First-principles data

Within HSE06 hybrid DFT, the (001) facet of SrGeSe₃ [C2/m] (14.1 Å thin film) is found to have an E_vac − E_VBM of 5.6 eV.